Computed values

With PBEsol, we obtain for the (010) surface of Ti4In (Immm) (7.8 Å film) an E_surf of 1.92 J m⁻².
Calculations on Ni3Bi2Te2 (C2/m) with HSE06 yield a theoretical energy band gap of 0.00 eV.
Calculations on a neutral Ta-on-Cu antisite (next to 3 Cu, 8 Ni and 1 Ta) in TaNi6Cu5 (P2/m) (24-atom cell) with r²SCAN yield an electronic density of states near the Fermi level (within about 0.4 eV) of 0.511 states/eV per atom.
Calculations on SrHOBr (P6₃mc) with PBEsol (remark: without LO-TO splitting) yield a highest optical phonon frequency at Γ of 3597 1/cm.
Calculations on ZrRhCuIn (110) (F4̄3m) (6.8 Å thick) with r²SCAN yield an E_surf of 1.53 J m⁻².
Calculations on CuAl₅ (101) (P4/mmm) (5.4 Å thick) with HISS yield a vacuum work function of 4.25 eV.
Calculations on N replacing O (N(O)) in MgCdZn₂O₄ (I4̄) (1-in-16 replacement) with HSE06 yield a theoretical maximum gap around the Fermi energy of 1.663 eV, a theoretical E_LUMO − E_HOMO of 1.663 eV, a total spin magnetic moment of the cell of 1 Bohr magnetons and a largest single-site spin moment (m_max) of 0.635 Bohr magnetons.
With r²SCAN+rVV10, we obtain for HfSnPtSe₆ (R3) an electron effective mass m* of 1.21 m₀.
With PBEsol+DMFT, we obtain for TiAl₈ (110) (I4/mmm) (12.2 Å thick) a largest long-lived d-shell local moment in the paramagnetic state of 0.195 Bohr magnetons, a largest instantaneous d-shell magnetic moment of 1.674 Bohr magnetons and a ratio of the quasiparticle effective mass to the band mass of 1.073.
With WC, we obtain for Ag substituting for Pt (site 1 of 2) in RhPt4Cu7 (P-3m1) (25% Ag) an electronic density of states near the Fermi level (within about 0.4 eV) of 0.532 states/eV per atom.
Calculations on a neutral Rh-on-Ta antisite (next to 8 Rh and 4 Ta) in Ta3IrRh2 (P4/mmm) (24-atom cell, from the pure elements) with PBEsol yield a formation enthalpy of -0.19 eV.
With MACE-MPA-0 (machine-learned potential), we obtain for Ir₂Co₅ (R3̄m) (remark: without LO-TO splitting) a highest optical phonon frequency at Γ of 231 1/cm.